Calculated properties

Compound, Symmetry, Functional, Result
Ca4Ce3PuN8, "R-3m, No. 166", DFT-r2SCAN, magnetisation 0.19 T
VMoCr2, "P4/mmm, No. 123", DFT-r2SCAN, magnetisation 0.14 T; spin polarisation at Fermi level -39 %
Rb3AgMg2Br9, "P-3m1, No. 164", r2SCAN+rVV10, magnetisation 0.026 T; spin polarisation at Fermi level -58 %
Sc5CoIn4, "P4/mmm, No. 123", DFT-r2SCAN, magnetisation 0.009 T; spin polarisation at Fermi level 28 %
Y2CuIn3, "Cm, No. 8", DFT-r2SCAN, magnetisation 0.047 T; spin polarisation at Fermi level 18 %
B2 ZrCo, -, DFT-r2SCAN, magnetisation 0.35 T; spin polarisation at Fermi level 56 %
Sr5Ga3, "I4/mcm, No. 140", DFT-r2SCAN, magnetisation 0.022 T; spin polarisation at Fermi level 46 %
K3UV2Se6, "C2/m, No. 12", r2SCAN+rVV10, magnetisation 0.27 T
CaNi4Cu, "P-6m2, No. 187", DFT-r2SCAN, magnetisation 0.26 T; spin polarisation at Fermi level -59 %
Ni2IrGa, "F-43m, No. 216", DFT-r2SCAN, magnetisation 0.28 T; spin polarisation at Fermi level -78 %
YbFe4P12, Im-3, DFT-r2SCAN, magnetisation 0.081 T; spin polarisation at Fermi level -73 %
BaYZn2Ge2, "P6_3/mmc, No. 194", DFT-r2SCAN, magnetisation 0.054 T; spin polarisation at Fermi level 24 %
TiMnP, "Pnma, No. 62", DFT-r2SCAN, magnetisation 0.61 T; spin polarisation at Fermi level -54 %
MnUF6·3H2O, C2/c, r2SCAN+U, magnetisation 0.47 T
ZrTiMoO6, "Pc, No. 7", r2SCAN+U, magnetisation 0.22 T
NaNiIrF6, "P-31c, No. 163", r2SCAN+U, magnetisation 0.20 T